Computed values

compound & space group & case & theory & energy cost of the most favorable two-atom site exchange from a machine learning interatomic potential, in cells relaxed by that potential and not by DFT [eV] & energy above the parent crystal of the most favorable other chemical ordering, from a machine-learning interatomic potential in cells optimized by it and not by DFT (smallest cells, or any if clearly below the parent) [meV per atom] \\
\hline
Co$_{6}$FeMn & Amm2, orthorhombic & pair: Fe Mn & a learned potential & -0.03 & -2 \\
CuGaTeS & Cc & pair: S Te & a learned potential & 0.19 & 22 \\
AlZnNa & Imma, orthorhombic & pair: Al Zn & a learned potential & 0.00 & 0.0 \\
MoTaB$_{2}$ & Amm2, orthorhombic & pair: Mo Ta & a learned potential & 0.14 & 3 \\
SrCa2Ga2Si2 & Immm & pair: Ga Si & a learned potential & 0.22 & 18 \\